DFT results

amorphous Ge37Se63
functional: r2SCAN with HSE06's shift
remark: a learned potential made the glass; this method failed a lab check: Tauc gap, between like materials
calculated Tauc gap energy E<sub>T</sub>: 1.34 eV

amorphous Se<sub>0.71</sub>Ge<sub>0.29</sub>
functional: r2SCAN+D3
remark: a learned potential made the glass
calculated bandgap without tail states: 1.76 eV

amorphous aluminum silicon yttrium oxynitride (Al<sub>0.54</sub>Si<sub>0.3</sub>Y<sub>0.16</sub>O<sub>1.2</sub>N<sub>0.3</sub>)
functional: DFT-r2SCAN
remark: a learned potential made the glass
zero-frequency dielectric constant: 9.43

amorphous Te<sub>0.599</sub>Ge<sub>0.27</sub>Se<sub>0.131</sub>
functional: a learned potential
mass density (ρ): 5.102 g/cm3
number density n: 28.88 atoms/nm³
average coordination: 2.65

amorphous Zn<sub>0.71</sub>Si<sub>0.29</sub>O<sub>1.29</sub>
functional: DFT-r2SCAN
remark: a learned potential made the glass
zero-frequency dielectric constant: 9.42

amorphous Al<sub>0.35</sub>La<sub>0.35</sub>Ta<sub>0.3</sub>O<sub>1.8</sub>
functional: DFT-r2SCAN
remark: a learned potential made the glass
calculated electronic gap counting tail states: 4.13 eV

amorphous Fe67B23Si10
functional: DFT-r2SCAN
remark: a learned potential made the glass
mass density (ρ): 6.911 g/cm3
mean coordination number ⟨r⟩: 11.9
average bond length: 2.440 angstrom
formation energy per atom: -0.0494 eV per atom

amorphous Ti<sub>0.69</sub>Bi<sub>0.15</sub>La<sub>0.05</sub>Te<sub>0.11</sub>O<sub>1.9</sub>
functional: r2SCAN+rVV10
remark: a learned potential made the glass
mass density (ρ): 5.072 g/cm3
elastic modulus: 90.3 GPa
average coordination number of the cations: 5.54
average bond length: 2.045 angstrom
formation energy per atom: -2.84 eV per atom

amorphous Ta<sub>0.5</sub>Pb<sub>0.3</sub>Ti<sub>0.2</sub>O<sub>1.95</sub>
functional: r2SCAN+rVV10
remark: a learned potential made the glass
mass density (ρ): 7.422 g/cm3
elastic modulus: 66.1 GPa
average coordination number of the cations: 5.79
average bond length: 2.143 angstrom
formation energy per atom: -2.76 eV per atom

amorphous arsenic-selenium-sulfur (10 at.% As, 60 at.% Se and 30 at.% S)
functional: r2SCAN with HSE06's shift
remark: a learned potential made the glass; this method failed a lab check: Tauc gap, between like materials
calculated Tauc gap energy E<sub>T</sub>: 1.57 eV

amorphous Al<sub>0.5</sub>Si<sub>0.32</sub>La<sub>0.18</sub>O<sub>1.66</sub>
functional: a learned potential
mass density (ρ): 3.406 g/cm3
number density n: 73.69 atoms/nm³
average coordination number of the cations: 4.697

amorphous As<sub>0.5</sub>Te<sub>0.32</sub>Sb<sub>0.18</sub>
functional: r2SCAN+rVV10
remark: a learned potential made the glass
mass density (ρ): 5.490 g/cm3
elastic modulus: 24.9 GPa
mean coordination number ⟨r⟩: 2.74
average bond length: 2.664 angstrom
formation energy per atom: 0.0901 eV per atom

amorphous Se<sub>0.89</sub>Ge<sub>0.11</sub>
functional: r2SCAN+rVV10
remark: a learned potential made the glass
mass density (ρ): 4.193 g/cm3
elastic modulus: 11.1 GPa
mean coordination number ⟨r⟩: 2.22
average bond length: 2.368 angstrom
formation energy per atom: -0.0102 eV per atom

amorphous Ti<sub>0.7</sub>Ge<sub>0.19</sub>La<sub>0.11</sub>O<sub>1.95</sub>
functional: r2SCAN with HSE06's shift
remark: a learned potential made the glass
calculated Tauc gap energy E<sub>T</sub>: 4.17 eV
n at 633 nm: 2.219

amorphous C95H5 at 3.084 g/cm³
functional: r2SCAN+rVV10
remark: a learned potential made the glass
elastic modulus: 711 GPa
mean coordination number ⟨r⟩: 3.69
average bond length: 1.520 angstrom
formation energy per atom: 0.553 eV per atom
pressure (−Tr(σ)/3): 12 GPa

amorphous Si<sub>0.62</sub>Al<sub>0.25</sub>P<sub>0.13</sub>O<sub>1.94</sub>
functional: r2SCAN with HSE06's shift
remark: a learned potential made the glass
calculated Tauc gap energy E<sub>T</sub>: 7.08 eV
n at 633 nm: 1.478